DFT results

At the r²SCAN+rVV10 level, ordered Ga₀.₅Al₀.₅Sb (space group No. 160) shows a density ρ of 4.89 g/cc, a formation energy with respect to competing phases of 3 meV atom⁻¹ and an energy of cohesion of 3.30 eV per atom. At the r²SCAN level, Sc₂GeSe₄ (space group No. 166) shows a formation enthalpy of -1.37 eV per atom.